r2SCAN+rVV10 predicts that SnVMoS6 (P3m1) has an E_f of -0.74 eV atom⁻¹.
DFT (r2SCAN) gives BeCd3TeSe3 (R3m) an E_f of -0.68 eV atom⁻¹.
MACE-MPA-0 (machine-learned potential) predicts that Co2NiIn3 (I4/mmm) (I4/mmm order with 67% unlike pairs) has an E_f of 0.05 eV atom⁻¹.
SevenNet-0 (machine-learned potential) predicts that BaTi2ZrO6 (P4/mmm) has an E_f of -2.82 eV atom⁻¹.